Calculated properties

At the DFT-PBEsol level, chromic anhydride (space group Pm-3m, no. 221) (remark: not the ground state) shows a ρ of 5.212 g/cm3, an average nearest-neighbor distance of 2.242 angstrom, a lattice parameter along the a axis of 3.170 angstrom and a mean bond length between the O site and its 12 nearest neighbours of 2.242 angstrom. When CrO3 (Ama2) is measured, the density is 2.74 g/cm³.
At the DFT (r2SCAN) level, K2YAsO4 (space group P2/m, no. 10) shows a ρ of 4.201 g/cm3, an average nearest-neighbor distance of 2.361 angstrom, a lattice parameter along the a axis of 5.806 angstrom, a b-axis lattice constant of 3.388 angstrom, a unit cell dimension c of 6.449 angstrom and a β angle of the conventional unit cell of 107.5 deg.
According to DFT (r2SCAN), ThPb (space group R-3m, no. 166) has a ρ of 12.01 g/cm3, an average nearest-neighbor distance of 3.465 angstrom, a lattice parameter along the a axis of 3.539 angstrom, a unit cell dimension c of 16.79 angstrom and a minimum nearest-neighbour distance for Pb of 3.465 angstrom. As measured, ThPb (tetragonal, related to α-ThSi2, I41/amd) has a density of 12.51 g/cm³ (X-ray density, X-ray powder diffraction).
At the DFT-PBEsol level, MnFe3CoNi (space group Amm2, no. 38) shows a ρ of 8.680 g/cm3, an average nearest-neighbor distance of 2.399 angstrom, a lattice parameter along the a axis of 2.842 angstrom, a b-axis lattice constant of 3.923 angstrom, a unit cell dimension c of 11.67 angstrom and a mean bond length between the Co site and its 12 nearest neighbours of 2.525 angstrom.
According to DFT (r2SCAN), BaBiAlS4 (space group C2/m, no. 12) has a ρ of 4.053 g/cm3, an average nearest-neighbor distance of 2.385 angstrom, a lattice parameter along the a axis of 15.80 angstrom, a b-axis lattice constant of 6.815 angstrom, a unit cell dimension c of 8.254 angstrom and a β angle of the conventional unit cell of 112.4 deg.
According to DFT (r2SCAN), L12 TiAl3 (space group Pm-3m) (+1.5% biaxial strain in the (001) plane) has a ρ of 3.391 g/cm3, an average nearest-neighbor distance of 2.804 angstrom, a d_min(Al–first shell) of 2.804 angstrom, a maximum first-shell Al–neighbour separation r_max of 2.838 angstrom and a lattice strain perpendicular to the (001) planes of -0.922 %. In the lab, unstrained TiAl3 (I4/mmm) shows a density of 3.4 g/cm³.
According to DFT-PBEsol, Hf2CrSi2 (space group C2/m, no. 12) has a ρ of 9.777 g/cm3, an average nearest-neighbor distance of 2.479 angstrom, a lattice parameter along the a axis of 10.12 angstrom, a b-axis lattice constant of 3.729 angstrom, a unit cell dimension c of 9.498 angstrom and a β angle of the conventional unit cell of 118.2 deg.
According to DFT (r2SCAN), MgCu2Ga (space group I-4m2, no. 119) (remark: doubtful) has a ρ of 6.579 g/cm3.
At the DFT-PBEsol level, CoPd2PtNi4 (space group P4/mmm, no. 123) shows a ρ of 11.97 g/cm3, an average nearest-neighbor distance of 2.543 angstrom, a lattice parameter along the a axis of 3.704 angstrom, a unit cell dimension c of 7.095 angstrom and a mean bond length between the Co site and its 12 nearest neighbours of 2.554 angstrom.
At the DFT-PBEsol level, Co2NiAg3 (space group P3m1, no. 156) shows a ρ of 10.10 g/cm3, an average nearest-neighbor distance of 2.582 angstrom, a lattice parameter along the a axis of 2.681 angstrom, a unit cell dimension c of 13.21 angstrom and a mean bond length between the Ag site and its 12 nearest neighbours of 2.733 angstrom.
According to DFT (r2SCAN), HfZrSiO6 (space group P3m1, no. 156) has a ρ of 7.360 g/cm3, an average nearest-neighbor distance of 1.983 angstrom, a lattice parameter along the a axis of 3.562 angstrom, a unit cell dimension c of 8.085 angstrom and a mean bond length between the Si site and its 8 nearest neighbours of 2.017 angstrom.
According to r2SCAN+rVV10, CuTiS3 (space group P21/m) has a ρ of 3.685 g/cm3, an average nearest-neighbor distance of 2.306 angstrom, a lattice parameter along the a axis of 6.039 angstrom, a b-axis lattice constant of 3.587 angstrom, a unit cell dimension c of 8.636 angstrom and a β angle of the conventional unit cell of 90.61 deg.
According to DFT (r2SCAN), RuAuNi4Si6 (space group Pmm2, no. 25) has a ρ of 7.786 g/cm3, an average nearest-neighbor distance of 2.334 angstrom, a lattice parameter along the a axis of 3.013 angstrom, a b-axis lattice constant of 3.385 angstrom, a unit cell dimension c of 14.66 angstrom and a mean bond length between the Au site and its 12 nearest neighbours of 2.740 angstrom.
According to hybrid DFT (HSE06), Sr2Y2O5 (space group P4/mmm, no. 123) has a ρ of 4.753 g/cm3, an average nearest-neighbor distance of 2.310 angstrom, a lattice parameter along the a axis of 4.306 angstrom, a unit cell dimension c of 8.161 angstrom and a mean bond length between the Y site and its 5 nearest neighbours of 2.169 angstrom.
According to DFT-PBEsol, Fe7RhNi2 (space group P3m1, no. 156) (remark: doubtful) has a ρ of 9.555 g/cm3, an average nearest-neighbor distance of 2.410 angstrom, a lattice parameter along the a axis of 2.489 angstrom, a unit cell dimension c of 19.79 angstrom and a mean bond length between the Fe site and its 12 nearest neighbours of 2.457 angstrom.
At the DFT (r2SCAN) level, TiVGe2Si2 (space group F222, no. 22) shows a ρ of 5.875 g/cm3, an average nearest-neighbor distance of 2.539 angstrom, a lattice parameter along the a axis of 4.781 angstrom, a b-axis lattice constant of 8.295 angstrom, a unit cell dimension c of 8.559 angstrom and a mean bond length between the V site and its 10 nearest neighbours of 2.680 angstrom.
According to HSE06+D3, Ge2H6O2Te (space group Cmcm, no. 63) has a ρ of 3.145 g/cm3, an average nearest-neighbor distance of 1.596 angstrom, a lattice parameter along the a axis of 7.545 angstrom, a b-axis lattice constant of 9.692 angstrom, a unit cell dimension c of 8.981 angstrom and a mean bond length between the Te site and its 2 nearest neighbours of 1.817 angstrom.
According to DFT-PBEsol, Pt5Ni7 (space group C222, no. 21) has a ρ of 15.25 g/cm3, an average nearest-neighbor distance of 2.566 angstrom, a lattice parameter along the a axis of 5.168 angstrom, a b-axis lattice constant of 7.412 angstrom, a unit cell dimension c of 7.881 angstrom and a minimum nearest-neighbour distance for Pt of 2.559 angstrom.
At the DFT-PBEsol level, V2CrMn3 (space group R-3m, no. 166) shows a ρ of 7.618 g/cm3, an average nearest-neighbor distance of 2.423 angstrom, a lattice parameter along the a axis of 4.646 angstrom, a unit cell dimension c of 11.15 angstrom and a mean bond length between the V site and its 16 nearest neighbours of 2.736 angstrom.
According to DFT (r2SCAN), LaCuAl (space group P-6m2, no. 187) has a ρ of 5.541 g/cm3, an average nearest-neighbor distance of 2.819 angstrom, a lattice parameter along the a axis of 4.506 angstrom, a unit cell dimension c of 3.910 angstrom and a mean bond length between the Cu site and its 3 nearest neighbours of 2.602 angstrom.
According to DFT (r2SCAN), In4SbAs3Ge4S4 (space group R3m) has a ρ of 4.877 g/cm3, an average nearest-neighbor distance of 2.550 angstrom, a lattice parameter along the a axis of 9.041 angstrom, a unit cell dimension c of 17.67 angstrom and a mean bond length between the Ge site and its 4 nearest neighbours of 2.600 angstrom.
At the DFT-PBEsol level, ScTiNi2 (space group P4/mmm, no. 123) shows a ρ of 6.116 g/cm3, an average nearest-neighbor distance of 2.589 angstrom, a lattice parameter along the a axis of 3.021 angstrom, a unit cell dimension c of 6.254 angstrom and a mean bond length between the Ni site and its 13 nearest neighbours of 2.769 angstrom.
At the DFT-PBEsol level, CoPtPdSi3 (space group P4mm, no. 99) shows a ρ of 9.566 g/cm3, an average nearest-neighbor distance of 2.521 angstrom, a lattice parameter along the a axis of 2.908 angstrom, a unit cell dimension c of 9.129 angstrom and a mean bond length between the Co site and its 8 nearest neighbours of 2.422 angstrom.
According to DFT-PBEsol, Ag3RuF7 (space group Cm, no. 8) has a ρ of 5.891 g/cm3, an average nearest-neighbor distance of 2.020 angstrom, a lattice parameter along the a axis of 8.639 angstrom, a b-axis lattice constant of 7.189 angstrom, a unit cell dimension c of 5.983 angstrom and a β angle of the conventional unit cell of 122.2 deg.